Calculated properties

Compound & Symmetry & Functional & Shortest Hf–O bond length [Å] & Shortest Ba–O bond length [Å] \\
\hline
rhombohedral Ba$_{4}$HfO$_{6}$ & #167 & r²SCAN & 2.12 & 2.63 \\